Q: What does DFT (r2SCAN) give for a cerium-for-hafnium substitution in HZO (HfZrO4) (P-1, #2) (alloy with an ordered atomic arrangement) (remark: this charge state isn't settled)?
A: The Bader charge of the Ce atom (defect charge +2) is 2.41 e.